Computed values

[PBEsol] V4C3 (space group R-3m), (10-11) surface, 7.5 Å film: calculated energy gap = 0.00 eV
[SG4] tetragonal Y₃CBi(1 0 1) slab (space group P4/mbm), slab thickness = 7.9 Å: workfunction = 2.80 eV
[DD-r2SCANH] cubic Mg₆SnO₈ (space group Fm3̄m), S_{O} center (6-fold site), with 12.5% sulfur: calculated largest eigenvalue gap in the neighborhood of the Fermi level = 6.285 eV, calculated gap between the highest occupied and lowest unoccupied levels = 6.285 eV
[HISS] monoclinic GeAsSe (space group C2/m), 2D sheet, 3-layer stack: valence band maximum below the vacuum level = 5.45 eV
[DD-r2SCANH] orthorhombic ICl (space group Cmcm): calculated largest eigenvalue gap in the neighborhood of the Fermi level = 3.135 eV, calculated gap between the highest occupied and lowest unoccupied levels = 3.135 eV
[PET-OMat-S (machine-learned potential)] rhombohedral TiVWFe₉ (space group R3m): compression modulus = 135 GPa
[r2SCAN+D3(BJ)] rhombohedral MgZn₆O₇ (space group R3m), neutral V_{Zn} center (site 5 of 6), 42-site supercell: total spin magnetic moment of the cell = 2 μB, largest on-site spin moment = 0.370 μB
[PET-OMat-S (machine-learned potential)] rhombohedral Ga₄Al₂PBi₅ (space group R3): mean atomic volume = 31.2 Å3/atom
[HLE16] monoclinic Ti₃SiO₈ (space group Pm), neutral V_{O} center (site 4 of 8), 24-site supercell: total spin magnetic moment of the cell = 2.001 μB, largest on-site spin moment = 0.873 μB
[HSE06] CaAuAl (space group Pnma), neutral Al-on-Ca antisite, 24-atom cell, from the pure elements (remark: doubtful: it includes the strain energy of another functional's geometry): ΔEf = 1.49 eV
[LDA] tetragonal RbMoPO₅Cl(1 0 0) slab (space group P4/nmm), slab thickness = 9.7 Å (remark: doubtful: it includes the strain energy of another functional's geometry): γ_surf = 0.67 J/m²
[LDA] tetragonal KAg₂VO₄(1 0 0) slab (space group I4̄2m), slab thickness = 14.5 Å (remark: doubtful: it includes the strain energy of another functional's geometry): γ_surf = 0.46 J/m²
[B3PW91] tetragonal Si₂GeSn (space group P4̄m2): calculated largest eigenvalue gap in the neighborhood of the Fermi level = 1.126 eV, calculated gap between the highest occupied and lowest unoccupied levels = 1.126 eV
[HSEsol] Ti₂GaN, (112̄0) slab, thickness: approx. 9 Å, indexing: ordered cell, substitution: Fe for outermost Ti: net spin moment = 0.41 Bohr magnetons per atom
[PBEsol+D3] hexagonal Na₃Sr₃P₂Sb (space group P6̄2m) (remark: doubtful: it includes the strain energy of another functional's geometry): heat of formation = -0.94 eV atom⁻¹
[r2SCAN+rVV10] monoclinic Sr₂In₂Al (space group C2/m): density of states within about 0.2 eV of the Fermi energy = 0.440 states/eV per atom